First-principles data

Compound  Case  Functional  Remark  Shortest bond from adsorbate Hf to surface W [Å]  Shortest bond from adsorbate C to surface W [Å]  Shortest bond from adsorbate O to surface W [Å]  Shortest bond from adsorbate H to surface W [Å]  Largest change in Hf-C bond length on adsorption [Å]  Largest change in Hf-O bond length on adsorption [Å]
Hf(MeCp)2Me(OMe) adsorbed on bare W(110)  coverage 0.67 per nm², intact  r2SCAN+rVV10  partly dissociated, with a bond stretched by over 18%; at best metastable, as a reacted form is lower in r2SCAN+rVV10  3.07  2.26  2.14  1.98  0.559  0.128